First-principles data

A 2D slab of ZrS2 (ε = +1.5% along the shortest lattice translation, zero transverse strain) was studied in DFT (LDA), where its ionisation energy equals 6.50 eV.

A sheet of MoWTe4 (-1.5% biaxial strain in its plane) was studied in DFT (LDA), where its ionisation energy equals 5.01 eV.

Within DFT (LDA), a 2D slab of In4Te2SeS (uniaxially strained by -0.75% along a shortest lattice vector) (remark: doubtful) is found to have an ionisation energy of 5.46 eV.

A 2D slab of Mo2S3Se (uniaxially strained by +1.5% along a shortest lattice vector) was studied in DFT-PBEsol (remark: doubtful), where its ionisation energy equals 5.61 eV.

Within DFT-r2SCAN, a 2D slab of GeSSe (remark: doubtful) is found to have an ionisation energy of 6.09 eV.

A 2D slab of In3GaSe3S (ε_biax = +0.75% in plane) was studied in DFT (LDA), where its ionisation energy equals 6.14 eV.

A 2D slab of SnSe2 was studied in DFT-HSE06, where its ionisation energy equals 6.49 eV.

A sheet of ZrSnS2Se2 was studied in DFT-HSE06 (remark: doubtful: the step to a band edge, which was taken from another method's bands, may not hold here), where its ionisation energy equals 6.25 eV.